Calculated properties

formula	space group	functional	remark	energy of mixing from Ti3Cr2N5 and Ti3Zr2N5 in the C2/m structure [meV/atom]
Ti3ZrCrN5	#8	WC	doubtful: it includes the strain energy of another functional's geometry	27.13